Computed values

With r2SCAN, we obtain for TiCoZnAl in F-43m a formation energy per atom of -0.38 eV per atom.
With r2SCAN, we obtain for ScPtCuAl in F-43m a formation energy per atom of -0.85 eV per atom.
Calculations on Y3RuPt2InSn2 in Amm2 with r2SCAN yield a formation energy per atom of -0.98 eV per atom.
Calculations on Rb2NaGeBr5 in Cmc21 with r²SCAN+rVV10 yield a formation energy per atom of -1.45 eV per atom.